Compound  Space group  Theory  ħω_p [eV]  √⟨v_F²⟩ [×10⁵ m/s]  ρλ [×10⁻¹⁶ Ω m²]  Minimum plasma frequency [eV]  Drude plasma energy (maximum over directions) [eV]  ρλ product along the best axis [×10⁻¹⁶ Ω m²]
NbNi4B2  No. 65  r2SCAN meta-GGA  4.95  3.50  7.85  4.80  5.12  7.51
Ca4Cu3Sb8  P-4m2  r2SCAN+rVV10  4.25  5.91  17.9  1.77  5.05  12.9
Zr6ON  R32  r2SCAN meta-GGA  1.88  1.81  27.0  1.75  1.94  25.1
Y2Ir5Ga4  No. 69  r2SCAN meta-GGA  3.43  4.06  19.4  1.74  4.97  10.7